DFT results

Ti_Sc substitutional defect at the coincidence-site interface of Al3Sc(111) and TiN(111), the latter N-terminated, one solute atom per 0.87 nm², matched at 1:4 surface cells, rotated by 0°, TiN strained by -3.4% and -3.4% by DFT (PBEsol) (remark: not checked against measurements; an idealized interface, with no sites tried inside the TiN) -> impurity segregation energy at the most favourable site with respect to a substitutional lattice site in bulk Al3Sc (negative = exothermic) -0.07 eV
Σ5 (310)[001] symmetric tilt CSL boundary in L1₂ Al3Sc with Sc substituted by Mg, substituting for Sc 0.4 Å from the boundary plane, one solute atom per 1.06 nm² by r2SCAN meta-GGA (remark: not checked against measurements) -> ΔE_seg from a substitutional site in bulk Al3Sc (negative = attractive) -0.99 eV